* gas-phase dissociation Et2S → CH3CH2SCH2 + CH3, parent molecule: diethyl sulfide: B2GP-PLYP-D3(BJ)//ωB97X-D3(BJ) (remark: not checked against measurements) bond dissociation energy at 0 K 3.35 eV
* dissociation of gaseous Rh(CO)(PH₃) into Rh(CO) and PH₃: ωB97M-V//ωB97X-D3(BJ) (remark: not checked against measurements) bond dissociation energy at 0 K 1.33 eV
* reaction MoSCl₂(g) → MoCl₂(g) + S(g): ωB97M-V//ωB97X-D3(BJ) (remark: not checked against measurements) bond dissociation energy at 0 K 4.41 eV
* gas-phase dissociation SiH3(StBu) → SiH2(StBu) + H: CCSD(T)//ωB97X-D3(BJ) (remark: not checked against measurements) bond dissociation energy at 0 K 3.79 eV
* gas-phase dissociation BMeCl2 → BCl2 + CH3: B2GP-PLYP-D3(BJ)//ωB97X-D3(BJ) (remark: not checked against measurements) bond dissociation energy at 0 K 4.44 eV
* the gas-phase dissociation Pt(PMe3) → Pt + PMe3: B2GP-PLYP-D3(BJ)//ωB97X-D3(BJ) (remark: not checked against measurements; includes a large, rough spin-orbit shift; a ground state's spin is unsure) bond dissociation energy at 0 K 3.49 eV
* dissociation of gaseous HfCl₄(CO) into HfCl₄ and CO: ωB97M-V//ωB97X-D3(BJ) (remark: not checked against measurements) bond dissociation energy at 0 K 0.23 eV
* reaction GaF₃(C₂H₄)(g) → GaF₂(C₂H₄)(g) + F(g): B2GP-PLYP-D3(BJ)//ωB97X-D3(BJ) (remark: not checked against measurements) bond dissociation energy at 0 K 5.28 eV